First-principles data

Si: silicon with 1 N and 1 H added, and 3 Si removed, in charge state −2, structure 2d3ea0 by PBEsol -> energy referenced to the starting point -0.59 eV